First-principles data

GGA-PBEsol predicts that CuAl2-type Cr2B (+1% biaxial strain in the (001) plane) has a near-Fermi-level density of states (DOS, window half-width ≈ 0.2 eV) of 0.903 states/eV per atom, an E_strained − E_unstrained of 3.388 meV per atom and an average of the two in-plane principal stresses (tension taken as positive) of 5.557 GPa. r2SCAN+D3(BJ) predicts that the copper hafnium zirconium selenide Cu4HfZrSe6 [Pm, #6] (-1.6% uniaxial strain along [010]) has a maximum first-shell Se–neighbour separation r_max of 2.772 Å and a ⟨ε_⊥⟩ of 0.429 %.